Computed values

We ran r2SCAN on Mg2Au2Ga3 (space group C2/m) and found that its magnitude of CQ(Au) is 89.1 MHz and its highest NQR transition frequency for Au is 46.1 MHz. We ran r2SCAN on Cl8CoFe2Rb (space group P-1) and found that its spin wave stiffness D is 98 meV Å² and its exchange stiffness is 0.75 pJ/m.